Simulation summary

1. clean Cu(100) surface, MoCl5 adsorbed on a full inhibitor layer of butanethiol (bound by BuSH → C4H9S* + ½ H2; 5.9 per nm²), cell footprint 1.01 nm²: r²SCAN+rVV10 (remark: the adsorbed precursor is ionized, so this holds only at about one per cell) closest Cl···H contact, Cl of the molecule to H of an inhibitor 2.70 Å, z(Mo, precursor) − z(top heavy atom, undisturbed layer) 3.0 Å, net Bader charge of the adsorbed molecule -0.54 e